Simulation summary

formula	system	functional	remark	core-level C 1s binding-energy shift (relative to C bonded to H, C and N in gaseous imidazole, a mean over 2 such atoms) [eV]	initial-state part of the C 1s shift (relative to C bonded to H, C and N in gaseous imidazole, a mean over 2 such atoms) [eV]	final-state (screening) part of the C 1s shift (relative to C bonded to H, C and N in gaseous imidazole, a mean over 2 such atoms) [eV]
α-cristobalite SiO2 (101) with silanol number α_OH = 4.9 nm⁻² (single silanols)	C atom (in a molecule with no bond to the surface; bonded to H, C and N; one of 2 alike) of intact adsorbed imidazole, areal coverage of 0.61 per square nanometer	r²SCAN ΔSCF on r²SCAN+rVV10 geometries	not checked against measurements	-0.26	0.48	-0.74